Relaxed structures from a DFT study of the reaction O-Mn(C5H5)* + H2 → O-MnH* + CpH (co-reactant's ligand exchange; following O-H* + MnCp2 → O-Mn(C5H5)* + CpH; the grafted Mn is bonded to one O and one OH of the surface) on α-cristobalite SiO2(101) with 4.9 single silanols per nm²

They can include metastable forms and reference structures, such as a clean host or a free molecule. Learned potentials proposed many of the starting structures, and made any amorphous part.

A slab (C5H22MnO64Si32, net moment 1 μB), relaxed in r2SCAN+rVV10 with the first 40 atoms held:
124
Lattice="12.8567 0 0 -2.0524 12.6918 0 0 0 25" pbc="T T F"
H 7.08 2.814 6
H 3.353 5.987 6
H -0.375 9.16 6
H 8.755 12.333 6
H 1.73 0.184 6.474
H 10.859 3.357 6.474
H 7.132 6.53 6.474
H 3.405 9.703 6.474
O 5.86 1.102 7.332
O 2.133 4.275 7.332
O 11.262 7.448 7.332
O 7.535 10.621 7.332
Si 6.589 2.542 7.355
Si 2.862 5.715 7.355
Si -0.866 8.888 7.355
Si 8.264 12.061 7.355
Si 2.254 0.295 7.843
O 9.267 0.518 7.774
Si 11.383 3.467 7.843
O 5.539 3.691 7.774
Si 7.656 6.64 7.843
O 1.812 6.864 7.774
Si 3.929 9.813 7.843
O 10.941 10.037 7.774
O 0 2.816 7.898
O 9.129 5.989 7.898
O 5.402 9.162 7.898
O 1.675 12.335 7.898
Si 5.232 0.017 8.345
O 2.383 1.84 8.29
Si 1.505 3.19 8.345
O 11.512 5.013 8.29
Si 10.634 6.363 8.345
O 7.785 8.186 8.29
Si 6.907 9.536 8.345
O 4.058 11.358 8.29
O 7.806 2.577 8.414
O 4.078 5.75 8.414
O 0.351 8.923 8.414
O 9.481 12.096 8.414
Si 9.103 1.718 8.855
O 10.406 2.674 8.864
Si 5.376 4.891 8.858
O 6.68 5.846 8.865
Si 1.652 8.07 8.859
O 2.959 9.016 8.861
Si 10.78 11.238 8.853
O -0.778 12.196 8.862
O 5.28 0.676 9.807
O 1.513 3.821 9.83
O 10.641 6.992 9.83
O 6.933 10.176 9.822
O 10.58 10.663 10.349
O 8.906 1.147 10.358
O 5.174 4.334 10.364
O 1.465 7.549 10.38
O 1.71 11.691 11.132
Si 4.54 0.412 11.211
O 5.469 8.501 11.229
Si 6.242 9.926 11.248
O -0.021 2.221 11.253
Si 0.826 3.603 11.27
O 9.155 5.354 11.258
Si 9.953 6.766 11.266
O 3.531 1.64 11.487
O -0.14 4.857 11.594
O 8.945 7.988 11.586
O 5.204 11.126 11.558
Si 9.34 1.357 11.905
Si 5.595 4.523 11.918
Si 1.889 7.808 11.927
Si 11.05 10.898 11.884
O 10.809 0.768 12.193
O 7.079 3.954 12.188
O 3.356 7.195 12.221
O -0.337 10.316 12.152
O -1.722 12.473 12.232
O 5.704 0.451 12.346
O 9.431 2.923 12.287
O 5.677 6.088 12.321
O 2.004 9.36 12.333
Si 12.361 1.155 12.388
O 1.975 3.569 12.41
Si 8.63 4.319 12.401
O 11.103 6.788 12.404
Si 4.92 7.507 12.397
O 7.388 9.97 12.39
Si 1.204 10.782 12.409
Si 3.295 2.673 12.713
Si -0.404 5.962 12.749
Si 8.72 9.113 12.733
Si 4.948 12.259 12.681
O 8.279 0.542 12.832
O 4.55 3.695 12.839
O 9.985 10.112 12.829
O 0.829 7.002 12.855
O 1.49 11.642 13.714
O 5.218 8.245 13.832
O -0.232 1.816 13.856
O 8.882 5.006 13.859
H 3.144 0.839 13.974
O 2.99 1.806 14.053
H 6.141 8.198 14.125
O 8.359 8.383 14.148
H 4.925 10.528 14.099
O 4.591 11.439 14.082
H 0.682 1.757 14.168
H 9.794 4.97 14.18
O -0.738 5.221 14.162
H -0.344 4.356 14.317
H 8.737 7.511 14.306
H 2.753 8.396 14.974
H 4.839 0.313 15.106
Mn 2.736 11.31 15.214
H 0.455 9.698 15.477
C 2.614 9.206 15.672
H 5.269 0.096 15.781
C 1.401 9.876 15.966
H 4.676 9.554 16.431
C 3.625 9.806 16.466
C 1.654 10.901 16.925
C 3.055 10.842 17.242
H 0.926 11.563 17.366
H 3.575 11.46 17.957

A slab (C5H22MnO64Si32, net moment 3 μB), relaxed in r2SCAN+rVV10 with the first 40 atoms held:
124
Lattice="12.8567 0 0 -2.0524 12.6918 0 0 0 25" pbc="T T F"
H 7.08 2.814 6
H 3.353 5.987 6
H -0.375 9.16 6
H 8.755 12.333 6
H 1.73 0.184 6.474
H 10.859 3.357 6.474
H 7.132 6.53 6.474
H 3.405 9.703 6.474
O 5.86 1.102 7.332
O 2.133 4.275 7.332
O 11.262 7.448 7.332
O 7.535 10.621 7.332
Si 6.589 2.542 7.355
Si 2.862 5.715 7.355
Si -0.866 8.888 7.355
Si 8.264 12.061 7.355
Si 2.254 0.295 7.843
O 9.267 0.518 7.774
Si 11.383 3.467 7.843
O 5.539 3.691 7.774
Si 7.656 6.64 7.843
O 1.812 6.864 7.774
Si 3.929 9.813 7.843
O 10.941 10.037 7.774
O 0 2.816 7.898
O 9.129 5.989 7.898
O 5.402 9.162 7.898
O 1.675 12.335 7.898
Si 5.232 0.017 8.345
O 2.383 1.84 8.29
Si 1.505 3.19 8.345
O 11.512 5.013 8.29
Si 10.634 6.363 8.345
O 7.785 8.186 8.29
Si 6.907 9.536 8.345
O 4.058 11.358 8.29
O 7.806 2.577 8.414
O 4.078 5.75 8.414
O 0.351 8.923 8.414
O 9.481 12.096 8.414
Si 9.105 1.718 8.855
O 10.406 2.675 8.865
Si 5.379 4.894 8.854
O 6.681 5.849 8.863
Si 1.65 8.065 8.854
O 2.955 9.018 8.862
Si 10.781 11.236 8.854
O -0.777 12.196 8.862
O 5.235 0.676 9.815
O 1.52 3.822 9.829
O 10.647 6.998 9.827
O 6.935 10.187 9.819
O 1.458 7.486 10.349
O 10.588 10.653 10.348
O 8.917 1.143 10.359
O 5.195 4.343 10.362
Si 4.536 0.428 11.247
O 5.471 8.51 11.21
Si 6.257 9.924 11.249
O 1.714 11.705 11.211
O 0.033 2.185 11.252
Si 0.837 3.592 11.269
O 9.19 5.34 11.254
Si 9.973 6.761 11.267
O 3.548 1.654 11.6
O -0.167 4.817 11.589
O 8.952 7.969 11.596
O 5.219 11.121 11.581
Si 9.379 1.349 11.899
Si 5.643 4.556 11.904
Si 1.919 7.733 11.885
Si 11.076 10.865 11.882
O 3.391 7.115 12.143
O -0.316 10.26 12.131
O 10.848 0.753 12.174
O 7.113 3.948 12.175
O 2.05 9.293 12.238
O -1.686 12.438 12.238
O 5.734 0.467 12.35
O 9.466 2.911 12.286
O 5.762 6.12 12.3
Si 12.404 1.124 12.386
O 1.982 3.605 12.412
Si 8.665 4.309 12.396
O 11.128 6.788 12.399
Si 4.932 7.502 12.369
O 7.406 9.959 12.386
Si 1.231 10.688 12.41
Si -0.395 5.936 12.741
Si 8.734 9.099 12.739
Si 4.979 12.276 12.677
O 8.322 0.534 12.835
Si 3.319 2.762 12.763
O 4.58 3.774 12.835
O 0.867 6.94 12.832
O 10.005 10.09 12.826
O 5.166 8.255 13.806
O 1.515 11.384 13.8
O -0.2 1.784 13.855
O 8.911 4.987 13.859
H 4.832 10.559 14.146
O 4.575 11.495 14.098
H 0.713 1.737 14.174
O 2.993 2.059 14.189
H 9.824 4.958 14.179
O -0.741 5.208 14.158
H 6.069 8.197 14.151
O 8.372 8.384 14.159
H -0.321 4.361 14.339
H 8.757 7.518 14.332
H 3.547 1.312 14.483
H 6.679 2.495 14.663
H 6.234 2.013 15.016
Mn 2.771 11.745 15.12
H 0.365 11.962 16.523
C 4.353 0.381 16.738
H 4.069 1.421 16.688
C 1.424 11.937 16.732
H 6.569 0.433 16.992
C 3.6 12.553 16.976
H 1.785 9.752 17.112
C 2.173 10.757 17.054
C 3.509 11.14 17.182
H 4.345 10.476 17.349

A slab (C5H22MnO64Si32, net moment 5 μB), relaxed in r2SCAN+rVV10 with the first 40 atoms held:
124
Lattice="12.8567 0 0 -2.0524 12.6918 0 0 0 25" pbc="T T F"
H 7.08 2.814 6
H 3.353 5.987 6
H -0.375 9.16 6
H 8.755 12.333 6
H 1.73 0.184 6.474
H 10.859 3.357 6.474
H 7.132 6.53 6.474
H 3.405 9.703 6.474
O 5.86 1.102 7.332
O 2.133 4.275 7.332
O 11.262 7.448 7.332
O 7.535 10.621 7.332
Si 6.589 2.542 7.355
Si 2.862 5.715 7.355
Si -0.866 8.888 7.355
Si 8.264 12.061 7.355
Si 2.254 0.295 7.843
O 9.267 0.518 7.774
Si 11.383 3.467 7.843
O 5.539 3.691 7.774
Si 7.656 6.64 7.843
O 1.812 6.864 7.774
Si 3.929 9.813 7.843
O 10.941 10.037 7.774
O 0 2.816 7.898
O 9.129 5.989 7.898
O 5.402 9.162 7.898
O 1.675 12.335 7.898
Si 5.232 0.017 8.345
O 2.383 1.84 8.29
Si 1.505 3.19 8.345
O 11.512 5.013 8.29
Si 10.634 6.363 8.345
O 7.785 8.186 8.29
Si 6.907 9.536 8.345
O 4.058 11.358 8.29
O 7.806 2.577 8.414
O 4.078 5.75 8.414
O 0.351 8.923 8.414
O 9.481 12.096 8.414
Si 9.106 1.721 8.849
O 10.407 2.676 8.864
Si 5.376 4.889 8.855
O 6.679 5.846 8.864
Si 1.651 8.069 8.861
O 2.957 9.018 8.861
Si 10.778 11.238 8.852
O -0.776 12.192 8.863
O 5.284 0.658 9.819
O 1.522 3.825 9.828
O 10.648 7 9.826
O 6.92 10.166 9.83
O 8.919 1.146 10.349
O 5.18 4.301 10.349
O 10.551 10.668 10.345
O 1.468 7.545 10.382
Si 4.555 0.39 11.228
O 0.027 2.19 11.244
O 9.151 5.365 11.238
O 1.724 11.669 11.158
Si 0.846 3.589 11.27
Si 9.96 6.769 11.261
O 5.459 8.513 11.268
Si 6.244 9.929 11.27
O 3.54 1.612 11.515
O -0.143 4.822 11.603
O 8.956 7.991 11.589
O 5.233 11.148 11.595
Si 9.381 1.378 11.882
Si 5.622 4.501 11.895
Si 1.903 7.773 11.931
Si 11.046 10.879 11.874
O -0.345 10.262 12.079
O 10.84 0.761 12.165
O 9.491 2.945 12.248
O 7.105 3.922 12.158
O 3.369 7.155 12.205
O -1.694 12.449 12.245
O 5.71 6.069 12.264
O 5.701 0.416 12.383
Si 12.392 1.136 12.381
O 2 3.566 12.406
Si 8.65 4.317 12.378
O 11.112 6.773 12.397
Si 4.931 7.474 12.407
O 2.009 9.326 12.354
O 7.399 9.968 12.405
Si 1.179 10.731 12.39
Si 3.318 2.674 12.719
Si -0.404 5.937 12.75
Si 8.728 9.106 12.743
Si 4.996 12.296 12.706
O 8.31 0.6 12.82
O 4.581 3.685 12.83
O 9.993 10.105 12.836
O 0.84 6.962 12.851
O 1.397 11.542 13.746
O -0.223 1.807 13.847
O 8.889 4.996 13.841
O 5.225 8.125 13.871
H 3.166 0.876 14.025
O 3.018 1.839 14.084
H 0.682 1.747 14.184
H 9.796 4.954 14.172
O -0.748 5.204 14.165
H 6.15 8.098 14.154
O 8.374 8.376 14.158
O 4.701 11.575 14.166
H -0.361 4.337 14.324
H 8.774 7.517 14.332
H 5.323 10.892 14.444
Mn 2.659 11.101 15.146
H 5.369 1.584 15.355
H 5.908 1.189 15.684
H 1.908 8.253 16.051
H 4.479 8.96 16.278
C 2.272 9.174 16.481
C 3.636 9.556 16.594
C 1.48 10.206 17.037
H 0.401 10.222 17.084
C 3.683 10.833 17.21
C 2.345 11.241 17.47
H 4.575 11.39 17.458
H 2.047 12.164 17.945

A slab (C5H22MnO64Si32, net moment 3 μB), relaxed in r2SCAN+rVV10 with the first 40 atoms held:
124
Lattice="12.8567 0 0 -2.0524 12.6918 0 0 0 25" pbc="T T F"
H 7.08 2.814 6
H 3.353 5.987 6
H -0.375 9.16 6
H 8.755 12.333 6
H 1.73 0.184 6.474
H 10.859 3.357 6.474
H 7.132 6.53 6.474
H 3.405 9.703 6.474
O 5.86 1.102 7.332
O 2.133 4.275 7.332
O 11.262 7.448 7.332
O 7.535 10.621 7.332
Si 6.589 2.542 7.355
Si 2.862 5.715 7.355
Si -0.866 8.888 7.355
Si 8.264 12.061 7.355
Si 2.254 0.295 7.843
O 9.267 0.518 7.774
Si 11.383 3.467 7.843
O 5.539 3.691 7.774
Si 7.656 6.64 7.843
O 1.812 6.864 7.774
Si 3.929 9.813 7.843
O 10.941 10.037 7.774
O 0 2.816 7.898
O 9.129 5.989 7.898
O 5.402 9.162 7.898
O 1.675 12.335 7.898
Si 5.232 0.017 8.345
O 2.383 1.84 8.29
Si 1.505 3.19 8.345
O 11.512 5.013 8.29
Si 10.634 6.363 8.345
O 7.785 8.186 8.29
Si 6.907 9.536 8.345
O 4.058 11.358 8.29
O 7.806 2.577 8.414
O 4.078 5.75 8.414
O 0.351 8.923 8.414
O 9.481 12.096 8.414
Si 9.105 1.718 8.855
O 10.407 2.674 8.865
Si 5.378 4.895 8.855
O 6.682 5.848 8.863
Si 1.65 8.065 8.854
O 2.955 9.018 8.862
Si 10.781 11.236 8.854
O -0.777 12.196 8.862
O 5.238 0.674 9.816
O 1.521 3.822 9.829
O 10.649 6.999 9.826
O 6.937 10.186 9.819
O 1.455 7.485 10.348
O 10.589 10.654 10.348
O 8.916 1.145 10.36
O 5.189 4.351 10.366
Si 4.541 0.425 11.248
O 5.476 8.503 11.207
Si 6.259 9.919 11.248
O 1.719 11.702 11.214
O 0.041 2.181 11.254
Si 0.842 3.591 11.27
O 9.202 5.333 11.252
Si 9.977 6.757 11.267
O 3.552 1.65 11.598
O -0.164 4.813 11.594
O 8.952 7.961 11.597
O 5.218 11.115 11.577
Si 9.38 1.346 11.9
Si 5.645 4.558 11.907
Si 1.917 7.73 11.883
Si 11.077 10.862 11.883
O 3.39 7.112 12.136
O -0.315 10.258 12.131
O 10.85 0.753 12.17
O 7.117 3.954 12.16
O 2.05 9.29 12.236
O -1.686 12.434 12.243
O 9.464 2.907 12.296
O 5.756 6.12 12.317
O 5.74 0.464 12.351
Si 12.406 1.121 12.387
O 1.99 3.606 12.41
Si 8.667 4.307 12.396
O 11.132 6.788 12.398
Si 4.929 7.503 12.37
O 7.407 9.955 12.385
Si 1.231 10.685 12.412
Si -0.393 5.934 12.743
Si 8.735 9.093 12.74
Si 4.983 12.268 12.675
O 8.327 0.524 12.835
Si 3.324 2.757 12.762
O 4.591 3.763 12.84
O 0.869 6.937 12.833
O 10.006 10.083 12.825
O 5.149 8.273 13.801
O 1.515 11.376 13.804
O -0.201 1.784 13.856
O 8.91 4.993 13.856
H 4.823 10.54 14.129
O 4.581 11.481 14.092
H 0.71 1.734 14.178
O 2.998 2.051 14.187
H 9.824 4.968 14.174
O -0.742 5.208 14.161
H 6.046 8.21 14.159
O 8.373 8.379 14.16
H -0.327 4.357 14.34
H 8.745 7.506 14.325
H 3.545 1.294 14.471
H 6.351 2.361 14.762
H 7.055 2.416 14.995
Mn 2.781 11.747 15.114
H 0.383 12.034 16.533
H 4.127 1.465 16.63
C 4.392 0.422 16.702
C 1.443 11.994 16.734
H 6.612 0.438 16.924
C 3.634 12.574 16.935
C 2.173 10.81 17.08
H 1.767 9.815 17.163
C 3.518 11.168 17.182
H 4.341 10.492 17.362

A slab (C5H22MnO64Si32, net moment 5 μB), relaxed in r2SCAN+rVV10 with the first 40 atoms held:
124
Lattice="12.8567 0 0 -2.0524 12.6918 0 0 0 25" pbc="T T F"
H 7.08 2.814 6
H 3.353 5.987 6
H -0.375 9.16 6
H 8.755 12.333 6
H 1.73 0.184 6.474
H 10.859 3.357 6.474
H 7.132 6.53 6.474
H 3.405 9.703 6.474
O 5.86 1.102 7.332
O 2.133 4.275 7.332
O 11.262 7.448 7.332
O 7.535 10.621 7.332
Si 6.589 2.542 7.355
Si 2.862 5.715 7.355
Si -0.866 8.888 7.355
Si 8.264 12.061 7.355
Si 2.254 0.295 7.843
O 9.267 0.518 7.774
Si 11.383 3.467 7.843
O 5.539 3.691 7.774
Si 7.656 6.64 7.843
O 1.812 6.864 7.774
Si 3.929 9.813 7.843
O 10.941 10.037 7.774
O 0 2.816 7.898
O 9.129 5.989 7.898
O 5.402 9.162 7.898
O 1.675 12.335 7.898
Si 5.232 0.017 8.345
O 2.383 1.84 8.29
Si 1.505 3.19 8.345
O 11.512 5.013 8.29
Si 10.634 6.363 8.345
O 7.785 8.186 8.29
Si 6.907 9.536 8.345
O 4.058 11.358 8.29
O 7.806 2.577 8.414
O 4.078 5.75 8.414
O 0.351 8.923 8.414
O 9.481 12.096 8.414
Si 9.106 1.721 8.849
O 10.407 2.676 8.864
Si 5.376 4.889 8.855
O 6.679 5.846 8.864
Si 1.651 8.069 8.861
O 2.957 9.018 8.861
Si 10.778 11.238 8.852
O -0.776 12.192 8.863
O 5.282 0.658 9.819
O 1.522 3.825 9.828
O 10.647 7.001 9.826
O 6.921 10.165 9.83
O 8.92 1.146 10.349
O 5.179 4.304 10.35
O 10.551 10.668 10.345
O 1.467 7.544 10.381
Si 4.555 0.39 11.229
O 0.029 2.19 11.244
O 9.151 5.365 11.238
O 1.723 11.67 11.16
Si 0.846 3.59 11.27
Si 9.96 6.769 11.261
O 5.459 8.514 11.268
Si 6.244 9.929 11.269
O 3.541 1.612 11.518
O -0.145 4.821 11.602
O 8.955 7.991 11.589
O 5.233 11.149 11.593
Si 9.382 1.378 11.883
Si 5.623 4.503 11.896
Si 1.903 7.772 11.931
Si 11.046 10.879 11.873
O -0.345 10.261 12.08
O 10.841 0.762 12.166
O 9.49 2.945 12.249
O 7.105 3.923 12.159
O 3.369 7.155 12.204
O -1.694 12.448 12.244
O 5.711 6.071 12.268
O 5.701 0.416 12.383
Si 12.394 1.136 12.381
O 2 3.569 12.405
Si 8.65 4.318 12.378
O 11.111 6.773 12.397
Si 4.931 7.475 12.407
O 2.009 9.325 12.352
O 7.398 9.968 12.406
Si 1.179 10.73 12.391
Si 3.317 2.677 12.719
Si -0.405 5.937 12.75
Si 8.728 9.106 12.743
Si 4.997 12.295 12.705
O 8.31 0.6 12.82
O 4.58 3.687 12.831
O 9.993 10.105 12.836
O 0.84 6.962 12.851
O 1.397 11.538 13.748
O -0.22 1.807 13.848
O 8.889 4.996 13.841
O 5.221 8.13 13.871
H 3.164 0.882 14.029
O 3.016 1.844 14.086
H 0.686 1.75 14.181
H 9.796 4.954 14.173
O -0.749 5.205 14.164
H 6.145 8.1 14.157
O 8.373 8.376 14.158
O 4.702 11.572 14.164
H -0.359 4.339 14.326
H 8.774 7.517 14.331
H 5.317 10.879 14.434
Mn 2.658 11.113 15.152
H 5.402 1.631 15.328
H 5.982 1.26 15.61
H 1.777 8.334 16.166
H 4.389 8.913 16.298
C 2.201 9.248 16.557
C 3.586 9.56 16.62
C 1.48 10.336 17.1
H 0.406 10.411 17.175
C 3.717 10.851 17.196
H 4.643 11.367 17.401
C 2.411 11.337 17.477
H 2.174 12.288 17.93

A slab (C5H22MnO64Si32, net moment 5 μB), relaxed in r2SCAN+rVV10 with the first 40 atoms held:
124
Lattice="12.8567 0 0 -2.0524 12.6918 0 0 0 25" pbc="T T F"
H 7.08 2.814 6
H 3.353 5.987 6
H -0.375 9.16 6
H 8.755 12.333 6
H 1.73 0.184 6.474
H 10.859 3.357 6.474
H 7.132 6.53 6.474
H 3.405 9.703 6.474
O 5.86 1.102 7.332
O 2.133 4.275 7.332
O 11.262 7.448 7.332
O 7.535 10.621 7.332
Si 6.589 2.542 7.355
Si 2.862 5.715 7.355
Si -0.866 8.888 7.355
Si 8.264 12.061 7.355
Si 2.254 0.294 7.843
O 9.266 0.518 7.774
Si 11.383 3.467 7.843
O 5.539 3.691 7.774
Si 7.656 6.64 7.843
O 1.812 6.864 7.774
Si 3.929 9.813 7.843
O 10.942 10.037 7.774
O 0 2.816 7.898
O 9.129 5.989 7.898
O 5.402 9.162 7.898
O 1.675 12.335 7.898
Si 5.232 0.017 8.345
O 2.383 1.84 8.29
Si 1.505 3.19 8.345
O 11.512 5.013 8.29
Si 10.634 6.363 8.345
O 7.785 8.186 8.29
Si 6.907 9.536 8.345
O 4.058 11.358 8.29
O 7.806 2.577 8.414
O 4.078 5.75 8.414
O 0.351 8.923 8.414
O 9.48 12.096 8.414
Si 9.107 1.721 8.849
O 10.407 2.677 8.864
Si 5.376 4.889 8.855
O 6.678 5.847 8.864
Si 1.651 8.068 8.859
O 2.957 9.017 8.862
Si 10.778 11.238 8.852
O -0.776 12.193 8.863
O 5.28 0.662 9.817
O 1.527 3.827 9.828
O 10.651 7.006 9.824
O 6.904 10.168 9.832
O 8.928 1.147 10.35
O 5.184 4.296 10.346
O 10.561 10.666 10.346
O 1.461 7.53 10.372
Si 4.559 0.395 11.229
O 0.048 2.186 11.247
O 9.157 5.369 11.232
O 1.732 11.672 11.167
Si 0.858 3.59 11.272
Si 9.967 6.772 11.26
O 5.462 8.524 11.292
Si 6.246 9.939 11.283
O 3.543 1.614 11.527
O -0.139 4.815 11.606
O 8.963 7.991 11.595
O 5.239 11.158 11.629
Si 9.403 1.387 11.878
Si 5.636 4.5 11.889
Si 1.912 7.752 11.917
Si 11.064 10.874 11.873
O 7.119 3.915 12.149
O -0.327 10.256 12.081
O 10.858 0.764 12.165
O 9.514 2.954 12.238
O 5.732 6.069 12.248
O 3.375 7.122 12.175
O -1.676 12.444 12.243
O 2.032 9.307 12.326
O 5.711 0.431 12.376
Si 12.413 1.132 12.383
O 2.012 3.576 12.408
Si 8.661 4.319 12.37
O 11.12 6.772 12.394
Si 4.931 7.46 12.406
O 7.418 9.978 12.4
Si 1.202 10.713 12.389
Si 3.329 2.683 12.726
Si 8.74 9.111 12.744
Si 5.009 12.326 12.72
O 8.332 0.62 12.826
O 4.594 3.69 12.829
Si -0.398 5.934 12.75
O 0.85 6.955 12.849
O 10.011 10.103 12.838
O 8.896 4.996 13.835
O 1.455 11.48 13.762
O -0.201 1.795 13.852
O 5.173 8.079 13.889
H 3.224 0.912 14.08
O 3.02 1.863 14.098
H 0.708 1.747 14.179
H 9.804 4.959 14.165
O -0.748 5.209 14.167
H 6.094 8.116 14.182
O 8.386 8.39 14.165
O 4.716 11.67 14.208
H -0.344 4.353 14.343
H 8.766 7.521 14.33
H 5.472 11.296 14.677
Mn 2.746 10.868 15.075
H 7.466 11.548 15.341
H 7.483 10.803 15.357
H 2.975 7.929 15.805
C 2.912 8.883 16.308
H 5.054 9.478 16.468
H 0.724 9.145 16.644
C 4.014 9.712 16.647
C 1.73 9.518 16.765
C 3.509 10.871 17.292
C 2.094 10.75 17.358
H 4.095 11.687 17.688
H 1.418 11.471 17.794

A slab (C5H20MnO64Si32, net moment 3 μB), relaxed in r2SCAN+rVV10 with the first 40 atoms held:
122
Lattice="12.8567 0 0 -2.0524 12.6918 0 0 0 25" pbc="T T F"
H 7.08 2.814 6
H 3.353 5.987 6
H -0.375 9.16 6
H 8.755 12.333 6
H 1.73 0.184 6.474
H 10.859 3.357 6.474
H 7.132 6.53 6.474
H 3.405 9.703 6.474
O 5.86 1.102 7.332
O 2.133 4.275 7.332
O 11.262 7.448 7.332
O 7.535 10.621 7.332
Si 6.589 2.542 7.355
Si 2.862 5.715 7.355
Si -0.866 8.888 7.355
Si 8.264 12.061 7.355
Si 2.254 0.295 7.843
O 9.267 0.518 7.774
Si 11.383 3.467 7.843
O 5.539 3.691 7.774
Si 7.656 6.64 7.843
O 1.812 6.864 7.774
Si 3.929 9.813 7.843
O 10.941 10.037 7.774
O 0 2.816 7.898
O 9.129 5.989 7.898
O 5.402 9.162 7.898
O 1.675 12.335 7.898
Si 5.232 0.017 8.345
O 2.383 1.84 8.29
Si 1.505 3.19 8.345
O 11.512 5.013 8.29
Si 10.634 6.363 8.345
O 7.785 8.186 8.29
Si 6.907 9.536 8.345
O 4.058 11.358 8.29
O 7.806 2.577 8.414
O 4.078 5.75 8.414
O 0.351 8.923 8.414
O 9.481 12.096 8.414
Si 9.105 1.718 8.855
O 10.407 2.674 8.865
Si 5.378 4.894 8.855
O 6.681 5.848 8.863
Si 1.65 8.065 8.854
O 2.955 9.018 8.862
Si 10.781 11.236 8.855
O -0.777 12.196 8.862
O 5.235 0.672 9.817
O 1.519 3.825 9.827
O 10.647 7 9.826
O 6.939 10.186 9.818
O 1.455 7.487 10.349
O 10.59 10.654 10.349
O 8.917 1.146 10.36
O 5.194 4.348 10.365
O 5.467 8.513 11.207
Si 6.256 9.925 11.246
O 1.712 11.71 11.225
Si 4.536 0.432 11.251
O 0.035 2.188 11.252
Si 0.836 3.598 11.266
O 9.189 5.343 11.253
Si 9.971 6.764 11.266
O 3.551 1.661 11.596
O -0.171 4.82 11.586
O 8.95 7.973 11.593
O 5.22 11.127 11.569
Si 9.379 1.354 11.9
Si 5.643 4.56 11.908
Si 1.914 7.734 11.885
Si 11.074 10.868 11.884
O 3.387 7.116 12.141
O -0.319 10.263 12.139
O 10.847 0.759 12.176
O 7.113 3.955 12.177
O 2.046 9.294 12.237
O -1.688 12.441 12.239
O 9.465 2.916 12.287
O 5.756 6.125 12.306
O 5.735 0.471 12.354
Si 12.404 1.128 12.387
O 1.984 3.616 12.406
Si 8.665 4.314 12.398
O 11.126 6.792 12.398
Si 4.927 7.507 12.368
O 7.401 9.96 12.387
Si 1.228 10.689 12.421
Si -0.399 5.938 12.74
Si 8.731 9.101 12.739
Si 4.982 12.276 12.67
O 8.321 0.539 12.836
Si 3.317 2.767 12.76
O 4.583 3.773 12.841
O 0.864 6.941 12.832
O 10 10.094 12.826
O 5.154 8.27 13.802
O 1.512 11.371 13.817
O -0.199 1.791 13.854
O 8.916 4.997 13.857
H 4.822 10.545 14.125
O 4.581 11.487 14.086
H 0.715 1.744 14.171
O 2.979 2.06 14.181
H 9.831 4.97 14.173
O -0.747 5.207 14.155
H 6.054 8.209 14.154
O 8.371 8.383 14.158
H -0.333 4.355 14.331
H 8.75 7.513 14.324
H 3.535 1.315 14.48
Mn 2.782 11.776 15.112
H 4.004 1.471 16.613
H 0.414 11.923 16.576
C 4.346 0.451 16.687
C 1.478 11.96 16.753
C 5.678 0.012 16.905
H 6.562 0.632 16.869
C 2.298 10.837 17.102
H 1.967 9.817 17.216
C 3.615 11.296 17.167
H 4.491 10.686 17.331
